Calculated properties

DFT-PBEsol predicts that Cd6SeS2Te3 (P31m) has an enthalpy of formation of -0.46 eV per atom.
r2SCAN+rVV10 predicts that VWO5 (I4mm) (remark: doubtful: it includes the strain energy of another functional's geometry) has an enthalpy of formation of -2.25 eV per atom.
DFT-PBE predicts that the niobium nickel silicide Nb4Ni4Si7 (I4/mmm) has an enthalpy of formation of -0.64 eV per atom.
DFT-PBE predicts that intermetallic CoCuAl2 (P4/mmm) has an enthalpy of formation of -0.39 eV per atom.
MACE-MPA-0 (machine-learned potential) predicts that KHP2O6 (R32) has an enthalpy of formation of -1.08 eV per atom.
DFT (LDA) gives parascandolaite (KMgF3) an enthalpy of formation of -3.78 eV per atom.
vdW-DF-cx predicts that NbPt2Se6 (C2/m) has an enthalpy of formation of -0.42 eV per atom.
SevenNet-0 (machine-learned potential) gives the strontium titanium ruthenium silicide SrTiRu6Si4 (P6/mmm) an enthalpy of formation of -0.42 eV per atom.
DFT-PBE predicts that V6Co16Ge7 (Fm-3m) has an enthalpy of formation of -0.14 eV per atom.
DFT-PBE predicts that LuI2 (Fm-3m) has an enthalpy of formation of -1.13 eV per atom.
DFT-r2SCAN predicts that the zinc thallium indium oxide ZnTlInO4 (R3m) has an enthalpy of formation of -1.34 eV per atom.
SevenNet-l3i5+D3(BJ) (machine-learned potential) gives the copper gallium bromide CuGaBr4 (C2/m) an enthalpy of formation of -0.74 eV per atom.
DFT-PBEsol gives the calcium tin antimonide Ca2SnSb (Amm2) an enthalpy of formation of -0.75 eV per atom.
r2SCAN+D3(BJ) gives diaspore (HAlO2) (remark: doubtful: it includes the strain energy of another functional's geometry) an enthalpy of formation of -2.58 eV per atom. When HAlO2 (Pnma) is measured, the formation enthalpy is -2000 kJ/mol for Al2O3(H2O) (diaspore, 298 K).
TPSS predicts that the titanium vanadium silicide Ti3VSi4 (Pmmm) has an enthalpy of formation of -0.53 eV per atom.
DFT-PBEsol gives ordered CuIn0.5Ga0.5O2 (P-3m1) an enthalpy of formation of -1.22 eV per atom.